Simulation summary

Formula & Space group & Theory & Remark & Result \\
\hline
PaCo₄Sn & R3m, rhombohedral & r2SCAN meta-GGA & - & maximum local magnetic moment 1.70 Bohr magnetons; μ_0M 0.65 T; absolute value of the spin polarization at E_F 91 % \\
V₃Ni₄ & I4/mmm, tetragonal & r2SCAN meta-GGA & the magnetic order is undecided & maximum local magnetic moment 0.17 Bohr magnetons; μ_0M 0.08 T; absolute value of the spin polarization at E_F 1 %; lowest energy among non-FM spin configurations, referenced to FM 1 meV per magnetic atom \\
Cs₂NaGdH₂F₄ & P3̄m1, trigonal & r2SCAN meta-GGA & the magnetic order is undecided & maximum local magnetic moment 6.84 Bohr magnetons; μ_0M 0.43 T; lowest energy among non-FM spin configurations, referenced to FM 0.0 meV per magnetic atom \\
Fe₅Co₄ & I4/mmm, tetragonal & r2SCAN meta-GGA & - & maximum local magnetic moment 3.02 Bohr magnetons; μ_0M 2.44 T; absolute value of the spin polarization at E_F 40 %; lowest energy among non-FM spin configurations, referenced to FM 207 meV per magnetic atom \\